Simulation summary

We ran r2SCAN+rVV10 on 2H-WS₂ (space group P63/mmc) with Sb replacing 1% of the S atoms (3.7×10²⁰ cm⁻³) (bulk layered crystal, periodic array of neutral dopants, at the undoped r2SCAN+rVV10 lattice, site symmetry 3m) (remark: not checked against measurements) and found that its average Sb nearest-neighbor distance is 2.726 Å, its off-site displacement of the antimony atom is 0.41 Å and its ⟨d_NN⟩ of the replaced atom in the pure host is 2.409 Å.